DFT (r2SCAN) run on CaPdAl (Cmcm) finished: ρ(300 K) for 8 nm × 8 nm wire from r2SCAN = 16.3 μΩ-cm
DFT (PBEsol) run on Ir2CaSi2 (No. 139) finished: average volume per atom = 16 A^3/atom
DFT (PBE) run on Li2ScCuAl4 (P4/mmm) finished: formation energy per atom = -0.3 eV per atom
DFT (r2SCAN) run on Sn5Na (No. 47) finished: phonon contribution to the resistivity at room temperature along the best-conducting axis = 11.78 μΩ-cm, maximum-to-minimum directional resistivity ratio = 2.94, r2SCAN electron-phonon resistivity at 77 K in the Ziman approximation = 4.41 μΩ-cm, r2SCAN phonon-limited TCR at room temperature = 0.341 % per K, Drude relaxation time at room temperature (r2SCAN) = 5.3 fs, unscreened plasma frequency ω_p from the r²SCAN functional = 6.80 eV